Computed values

At the r2SCAN level, the Au_Ir defect in HfIrAl2 in Cmcm (on 1 of 8 sublattice sites) shows a substitution energy of 0.9 eV.
According to DSH, the neutral V_O defect (next to 1 Cd, 1 Mg and 2 Sn) in ordered Mg1.5Cd0.5SnO4 in C2/m (simulation box of 28 atoms) has a calculated widest gap near the Fermi level of 3.042 eV and a calculated gap between filled and empty levels of 3.042 eV.
At the HSE12s level, the Bi_Sb defect in Ba2SrSb2 in P-3m1 (on 1 of 12 sublattice sites) shows a calculated widest gap near the Fermi level of 0.709 eV and a calculated gap between filled and empty levels of 0.709 eV.
At the PBEsol level, the (11-20) surface plane of ordered Ga0.25Al0.75P0.25Sb0.75 in R3m (d_slab = 6.4 Å) shows a surface energy of 0.6 J/m².
At the PBEsol level, the Pb_Ti defect (8-fold site) in Ti5Sn3 in P63/mcm (on 1 of 20 sublattice sites) shows a density of states within about 0.4 eV of the Fermi level of 0.959 states/eV per atom.
According to PBEsol, the neutral V_Ge defect in Ti3Nb2Ge3 in P63/mcm (simulation box of 32 atoms) has a density of states within about 0.4 eV of the Fermi level of 0.790 states/eV per atom.
At the HSE12 level, ordered LiAl0.25Ga0.75Se2 in I-4m2 shows a calculated band gap of 2.8 eV.
At the r2SCAN+rVV10 level, Ni3GeSi in P-6m2 shows a formation energy of -0.4 eV per atom.
According to r2SCAN, the C_O defect (site 1 of 2) in Rh2O3(II)-type Fe2O3 (on 1 of 24 sublattice sites) (remark: doubtful: the run may have ended in a false, metastable or unconverged electronic or spin state) has a substitution energy of 7.9 eV.
According to r2SCAN, the neutral V_Cu defect (next to 10 Cu and 2 Sn) in Cu8Sn in I4/mmm (simulation box of 27 atoms) has a mean outward shift of the defect site's first shell of neighbours of -0.018 Å and a largest shift of a host atom of 0.153 Å.
According to r2SCAN, the (11-20) surface of BaTlAs in P3m1 (6.9 Å film) has a surface energy of 0.5 J/m².
According to optB88-vdW, the (110) surface plane of HfAlC2 in P4/mmm (d_slab = 6.8 Å) has a density of states within about 0.2 eV of the Fermi level of 0.635 states/eV per atom.
At the MS-PBEl level, the (101) surface of WNi3Zn2 in P4/mmm (12.9 Å film) shows a density of states within about 0.2 eV of the Fermi level of 0.576 states/eV per atom.
According to PBEsol, the (100) surface plane of ordered Sn0.8Ge0.2Te in I4 (d_slab = 14.7 Å) has an electron affinity of 3.9 eV.
According to r2SCAN+rVV10, TiMo2NbTe4Se4 in Pm has a density of 6.690 g/cm³, a mean distance to the nearest neighbour of 2.605 Å, a lattice constant a of 6.079 Å, a lattice constant b of 3.475 Å, a lattice constant c of 13.62 Å and a β of the conventional cell of 90.07 °.
At the N12-SX level, a (110) film of K2Li2SnTe4 (about 9 Å thick (on the ordered crystal's own axes)) shows an ionization energy of 5.9 eV.